Simulation summary

Formula  System  Theory  Remark  d(C–H) in the adsorbate [Å]  d(C–Si) in the adsorbate [Å]  d_max(Si-H) within the adsorbate [Å]
SiH3CH3/CoSi2(111) (Si termination, CH2CHCH2 precoverage 6.3 nm⁻²)  surface cell area 1.12 nm²  rev-vdW-DF2  the surface itself rearranges; the search may have missed a lower arrangement of the layer  1.10  1.88  1.50